DFT results

LuCdNO in Pmma by r2SCAN → volume 15.2 Å³/atom
Ag2GeTe3 in Cm by r2SCAN+rVV10 → near-Fermi-level density of states (DOS, window half-width ≈ 0.4 eV) 0.246 states/eV per atom
ordered Cs0.5Rb0.5ZnI3 in Cm by r2SCAN+D3(BJ) (remark: doubtful: it includes the strain energy of another functional's geometry) → enthalpy of mixing ΔH_mix from the Cmc21 end members CsZnI3 and RbZnI3 0.046 meV per atom
BeCsP in P6_3/mmc by PBEsol (remark: without LO-TO splitting) → highest Γ-point phonon frequency 585 cm^-1
LiAgSrSi2 in I-4m2 by PBEsol → near-Fermi-level density of states (DOS, window half-width ≈ 0.2 eV) 0.336 states/eV per atom, G_Hill 43.34 GPa, aggregate Young's modulus Y (VRH) 105.5 GPa, elastic tensor component C11 113.1 GPa, elastic tensor component C12 26.17 GPa, elastic tensor component C13 42.40 GPa
AlP in P42/mnm by SG4 → theoretical direct gap Eg,dir 1.687 eV [experimental value: AlP (cubic, F-43m): smallest direct gap = 3.6 eV (4.2 K, at Γ point)]
Al2GaBAs4 in P3m1 by r2SCAN-L (remark: doubtful: the gap is so narrow that the bands may be inverted) → CBM effective mass 0.09 m₀
InAl2NP2 in Imm2 by HLE17 → CBM effective mass 0.19 m₀
VSe2 in R3m by rVV10 (remark: without LO-TO splitting) → highest Γ-point phonon frequency 317 cm^-1
Zn2CuBa in R-3m by HISS+SOC → near-Fermi-level density of states (DOS, window half-width ≈ 0.2 eV) 0.476 states/eV per atom, mean Fermi speed 6.711 10⁵ m/s
ordered CdSn0.5Si0.5As0.5Sb1.5 in P1 by r2SCAN+rVV10 → heat of formation -0.04 eV atom⁻¹
Zr3C2 in C2/m by HISS+SOC → near-Fermi-level density of states (DOS, window half-width ≈ 0.2 eV) 0.298 states/eV per atom
AuFeSr2P2 in P-6m2 by MGGAC (remark: not the ground state) → near-Fermi-level density of states (DOS, window half-width ≈ 0.2 eV) 0.617 states/eV per atom, DOS spin polarization near EF -60.14 %, maximum local spin moment 2.966 μ_B
BeCsAs in P-6m2 by r2SCAN → volume 26.5 Å³/atom
Ti2CAs in R-3m by RPA@r2SCAN → heat of formation -0.85 eV atom⁻¹
ordered LiTaSe0.5S1.5 in P3m1 by mBJ → directional harmonic mean hole mass ⟨1/mh*⟩⁻¹ 0.642 m₀